Crystal	System	Theory	Remark	Result
hydroxylated wz-ZnO(10-10) surface bearing 3.0 terminal and 3.0 bridging OH plus 3.0 H2O per nm²	reaction O-H* + Ta(NMe2)5 → O-Ta(NMe2)4* + HNMe2 (first ligand exchange), slab model with a 1.34 nm² lateral cell	r²SCAN+rVV10	crowded by its periodic images	R(H-N) in the transition-state geometry, new bond 1.37 Å; R(Ta-O) in the transition-state geometry, new bond 2.33 Å; transition-state interatomic distance of the O–H bond broken in the reaction 1.16 Å; transition-state interatomic distance of the Ta–N bond broken in the reaction 2.23 Å; lower bound on the imaginary vibrational wavenumber of the transition state 590 1/cm
Si0.5Ge0.5(100), with OH on each dimer's Si and H on its Ge, on alternate sides of the row	reaction O-H* + Ti(NMe2)4 → O-Ti(NMe2)3* + HNMe2 (first ligand exchange), 1.22 nm² cell	r²SCAN+rVV10	one random arrangement of the alloy	R(H-N) in the transition-state geometry, new bond 1.32 Å; R(Ti-O) in the transition-state geometry, new bond 3.32 Å; transition-state interatomic distance of the O–H bond broken in the reaction 1.17 Å; transition-state interatomic distance of the Ti–N bond broken in the reaction 2.05 Å; lower bound on the imaginary vibrational wavenumber of the transition state 513 1/cm
hydroxylated monoclinic HfO2(-111) with 2.3 terminal and 2.3 bridging OH/nm²	reaction O-H* + Fe(iPr-amd)2 → O-Fe(iPr-amd)* + HiPr-amd (first ligand exchange; iPr-amd = N,N'-diisopropylacetamidinato), slab model with a 1.31 nm² lateral cell	r²SCAN+rVV10	crowded by its periodic images	R(H-N) in the transition-state geometry, new bond 1.23 Å; R(Fe-O) in the transition-state geometry, new bond 2.37 Å; transition-state interatomic distance of the O–H bond broken in the reaction 1.24 Å; TS bond length of the shorter of the two Fe–N bonds that are cleaved 2.24 Å; R(Fe-N) in the transition-state geometry, longer of the two bonds broken 2.88 Å; lower bound on the imaginary vibrational wavenumber of the transition state 651 1/cm
α-cristobalite SiO2(101) with a single-silanol density of 4.9 nm⁻²	reaction Si-O-H* + SiMe3(NMe2) → Si-O-SiMe3* + HNMe2 (next cycle's ligand exchange; following O-H* + SiCl4 → O-SiCl3* + HCl and then O-SiCl3* + H2O → O-SiCl2(OH)* + HCl and then O-SiCl2(OH)* + H2O → O-SiCl(OH)2* + HCl and then O-SiCl(OH)2* + H2O → O-Si(OH)3* + HCl; the grafted Si is bonded to one O of the surface), simulation box cross-sectional area: 1.63 nm2	r²SCAN+rVV10	-	saddle-point distance R(H···N) of the bond formed in the reaction 1.04 Å; saddle-point distance R(Si···O) of the bond formed in the reaction 2.28 Å; saddle-point distance R(O···H) of the bond broken in the reaction 1.70 Å; saddle-point distance R(Si···N) of the bond broken in the reaction 1.91 Å
OH-terminated α-Al2O3(0001) with a bridging-OH coverage of 15.3 per nm²	reaction O-H* + Ni(iPr-amd)2 → O-Ni(iPr-amd)* + HiPr-amd (first ligand exchange; iPr-amd = N,N'-diisopropylacetamidinato), slab model with a 1.37 nm² lateral cell	r²SCAN+rVV10	crowded by its periodic images	R(H-N) in the transition-state geometry, new bond 1.26 Å; R(Ni-O) in the transition-state geometry, new bond 2.75 Å; transition-state interatomic distance of the O–H bond broken in the reaction 1.28 Å; TS bond length of the shorter of the two Ni–N bonds that are cleaved 1.99 Å; R(Ni-N) in the transition-state geometry, longer of the two bonds broken 3.09 Å; lower bound on the imaginary vibrational wavenumber of the transition state 956 1/cm